Q: What does VASP (HSE06 single points, Freysoldt) give for fourfold-coordinated vacancy next to Sc and Y in polar HfO$_2$ at Δμ(O) = −2 eV?
A: The trap depth E$_t$ for the first electron is 1.97 eV and the E$_{rel}$ (first electron) is 1.19 eV.